DFT results

Q: What does r2SCAN meta-GGA give for CuCd2GaSe4 (space group Pmn21)?
A: The formation energy from the elements is -0.65 eV/atom.

Q: What does r2SCAN meta-GGA give for the (010) surface plane of Mg2RhGe2 (space group C2/m)?
A: The work function is 4.20 eV.

Task: estimate the r2SCAN+rVV10 result for Sc3Cu2Ga (space group P-3m1).
Answer: density 5.27 g/cm3, energy relative to the most stable decomposition products 6 meV per atom, crystal binding energy relative to isolated atoms 4.41 eV/atom and DOS at EF 0.67 per eV per atom

Task: estimate the r2SCAN+rVV10 result for MgRh6SiP3 (space group P-6m2).
Answer: atomic volume 13.7 A^3/atom

Task: estimate the r2SCAN+rVV10 result for Li5GeAs3 (space group C2/c).
Answer: density 3.39 g/cm3, energy relative to the most stable decomposition products 40 meV per atom, crystal binding energy relative to isolated atoms 2.97 eV/atom and DOS at EF 0.18 per eV per atom
Experimentally, Li5GeAs3 (Fm-3m) has a density of 3.27 g/cm³ (x-ray density).

Task: estimate the r2SCAN+rVV10 result for Rb2Ag2ZrS4 (space group C222).
Answer: B0 29 GPa

Task: estimate the r2SCAN+rVV10 result for SnV2O6 (space group P42/mnm).
Answer: shear modulus G 119 GPa and Young's modulus (Y) 308 GPa

Task: estimate the r2SCAN+rVV10 result for the (021) surface plane of K2Sn2Se5 (space group C2/c).
Answer: surface energy 0.27 J/m2

Task: estimate the r2SCAN meta-GGA result for Cu2MnTe3 (space group P21/m).
Answer: net spin moment 0.58 μB/atom

Task: estimate the HSE06 with spin-orbit coupling where it matters, over all directions result for NbAsO4 (space group Pnna).
Answer: CBM effective mass 1.27 m_0

Task: estimate the HSE06 hybrid DFT result for Lu2MgS4 (space group Pnma).
Answer: theoretical smallest direct gap 2.91 eV and bandgap calculated with spin–orbit coupling (SOC) 2.83 eV

Q: What does r2SCAN meta-GGA give for MgAuIn (space group F-43m)?
A: The formation energy from the elements is -0.46 eV/atom.